## Cl-Si(100) (2×1, singly terminated dimer atoms) relative to a-SiO2 at a surface OH coverage of 4.1 nm⁻², initial uptake of AsH3 with no inhibitor, p_precursor = 10 Pa
transition-state theory on ωB97M-V//r2SCAN+rVV10 (no better than guessing on published processes) results
remark: r2SCAN+rVV10 missed its lab check on sticking probabilities; first steps on ideal surfaces, not a film's selectivity; one patch of a glass that a learned potential made; the limits are for a further step that takes 1 s or no time; the slab has a lower form; this approach missed its lab check on selectivity
lower limit of log10 of the uptake rate on Cl-terminated Si over that on SiO2 (400 °C): 6.2
lower limit of log10 of the uptake rate on Cl-terminated Si over that on SiO2 (500 °C): 5.3
lower limit of log10 of the uptake rate on Cl-terminated Si over that on SiO2 (600 °C): 4.6
upper limit of log10 of the uptake rate on Cl-terminated Si over that on SiO2 (400 °C): 9.5
upper limit of log10 of the uptake rate on Cl-terminated Si over that on SiO2 (500 °C): 8.2
upper limit of log10 of the uptake rate on Cl-terminated Si over that on SiO2 (600 °C): 7.2

## conversion of surface-bound cyclo[CCCH2CH2CCCH2CH] to cyclo[CCCH2CHCCCHCH2] by O adatoms, with OH* as co-product, on Rh(211)
RPBE//rev-vdW-DF2 results
activation barrier from the separately adsorbed reactants: 1.53 eV

## amorphous Al2O3 with 7.2 OH per nm², reaction O-H* + Mo(NtBu)2(NMe2)2 → O-Mo(NtBu)2(NMe2)* + HNMe2 (Mo(NtBu)2(NMe2)2 = bis(tert-butylimido)bis(dimethylamido)molybdenum) at a full inhibitor layer of aniline (bound by aniline + OH* → C6H6N* + H2O; 4.5 per nm²), less one molecule per cell,, 1.11 nm² cell
ωB97M-V//r2SCAN+rVV10 results
remark: not checked against measurements; crowded by its periodic images; from a constrained structure, not a true saddle; one patch of a glass that a learned potential made; the slab has a lower form
activation barrier (from the adsorbed state): 6.10 eV

## Si-C hydrolysis step in acidic wet etching of low-k OSG (modeled by the SiF3-CH3 cluster) with aqueous H3O⁺, no further explicit waters, etchant at 1 mol/L, direct path with no adduct
r2SCAN-D4/SMD//B3LYP-D4 results
remark: this method missed its lab check; the change with temperature is unreliable; with so few waters the separated reactants lie too high, so the etchant seems too reactive
log10 of the Eyring rate per bond in s⁻¹ (80 °C, 1 mol/L of etchant): -14.1
log10 of the Eyring rate per bond in s⁻¹ (160 °C, 1 mol/L of etchant): -10.2

## methylated a-SiO2 slab modeling SiOCH, bearing 2.8 Si-CH3 groups and 1.4 OH groups per nm², reaction O-[C3H9Si]* + CoCp2 → O-Co(C5H5)* + [C3H9Si]C5H5 (CoCp2 = bis(cyclopentadienyl)cobalt) at a full inhibitor layer of (dimethylamino)trimethylsilane (bound by SiMe3(NMe2) + H* → SiC3H9* + C2H7N; 0.7 per nm²), 1.45 nm² of surface per supercell
r2SCAN+rVV10 results
remark: not checked against measurements; one patch of a glass that a learned potential made; the slab may have a lower form
reaction energy (from the separated reactants to the adsorbed products): 1.26 eV

## the aqueous cleavage of the Si-O bond of Si(OSiH3)2(CH3)-OSiH3 (a cluster model of a low-k organosilicate) by acid hydrolysis with H3O⁺, 3 further explicit waters, etchant at 1 mol/L, associative path
r2SCAN-D4/SMD//B3LYP-D4 results
remark: this method missed its lab check; the change with temperature is unreliable; probably too high, as the hydronium must stay beside the bond
log10 of the Eyring rate per bond in s⁻¹ (80 °C, 1 mol/L of etchant): -2.9
log10 of the Eyring rate per bond in s⁻¹ (160 °C, 1 mol/L of etchant): -1.8

## neutral Li atom interacting with a neutral Mn atom in vacuum, lowest state found, E(AB) − E(A) − E(B)
scalar-relativistic ωB97M-V results
remark: not checked against measurements
interaction energy (0.7 Å apart): 65.83 eV
interaction energy (0.8 Å apart): 40.05 eV
interaction energy (0.9 Å apart): 24.71 eV
interaction energy (1 Å apart): 15.84 eV
interaction energy (1.1 Å apart): 10.79 eV
interaction energy (1.2 Å apart): 7.931 eV

## aqueous [Ge(C2O4)(OH)4]²⁻, octahedral, singlet, ligand bound by 2 carboxyl O; ligand, in any protonation state: oxalate
ωB97M-V/SMD//B3LYP-D4 with 12 explicit outer waters results
total intrinsic atomic orbital charge on the outer waters: -0.46 e